α-cristobalite SiO₂(101) slab with 4.9 single Si–OH groups per square nanometer of surface, reaction O-Pd(acac)* + N2H4 → O-Pd(NHNH2)* + Hacac (co-reactant's ligand exchange; following O-H* + Pd(acac)2 → O-Pd(acac)* + Hacac; the grafted Pd is bonded to one O and one OH of the surface), in-plane supercell area of 1.63 nm²; r²SCAN+rVV10; highest occupied level of the slab (before the step, relative to vacuum): -5.85 eV; lowest unoccupied level of the slab (before the step, relative to vacuum): -3.20 eV; change in the cell's outward dipole (at the transition state, from the surface before the step): 0.05 e Å; Hirshfeld charge of the reacting Pd atom (at the transition state): 0.45 e
β-Si₃N₄(0001) surface with 6.0 NH₂/nm² and 6.0 NH/nm², reaction N-Ta(NMe2)4* + N2H4 → N-Ta(NMe2)3(NHNH2)* + HNMe2 (co-reactant's ligand exchange; following N-H* + Ta(NMe2)5 → N-Ta(NMe2)4* + HNMe2; the grafted Ta is bonded to one NH of the surface), in-plane supercell area of 1.50 nm²; r²SCAN+rVV10; highest occupied level of the slab (before the step, relative to vacuum): -4.37 eV; lowest unoccupied level of the slab (before the step, relative to vacuum): -0.96 eV; change in the cell's outward dipole (at the transition state, from the surface before the step): 0.32 e Å
Ge(111) surface with each topmost Ge atom bonded to one H atom, etch step (*Ge)2Ge(OH)2 + H2O(g) → (*Ge)Ge(OH)3 + *GeH (H2O breaking the Ge-Ge back bond; once the site has reacted with 1 H2O), simulation cell of 1.25 nm²; r²SCAN+rVV10 (remark: its k-points omit Γ, so the gap may be too wide); highest occupied level of the slab (before the step, relative to vacuum): -4.83 eV; lowest unoccupied level of the slab (before the step, relative to vacuum): -3.28 eV
Si(110) surface with each topmost Si atom bonded to one H atom, etch step (*Si)(*SiH)2SiH + H2O2(g) → (*Si)(*SiH)2Si(OH) + H2O(g) (H2O2 replacing H), simulation cell of 1.25 nm²; r²SCAN+rVV10 (remark: its k-points omit Γ, so the gap may be too wide); highest occupied level of the slab (before the step, relative to vacuum): -5.31 eV; lowest unoccupied level of the slab (before the step, relative to vacuum): -3.23 eV; highest occupied level of the slab (after the step, with any gaseous product gone, relative to vacuum): -5.38 eV; lowest unoccupied level of the slab (after the step, with any gaseous product gone, relative to vacuum): -3.31 eV